Computed values

1. Ge(001) 2×1 surface without co-adsorbates, reaction CH2* → CH* + H* (decomposition of an adsorbed fragment; the group's H moves to a surface Ge atom that is two bonds from its site) bridging the two atoms of one dimer (Ge and Ge), cell cross-section 2.56 nm² parallel to the surface: RPBE//r²SCAN+rVV10 (remark: not checked against measurements; the initial surface has a lower form; the surface rearranged as it relaxed) ΔEr (product at best site found) 0.78 eV